Calculated properties

Task: estimate the vdW-DF3-opt2 result for TiNbRu3Al3 (Pmm2).
Answer: density of states N(E) averaged over approximately E_F ± 0.2 eV 0.737 states/eV per atom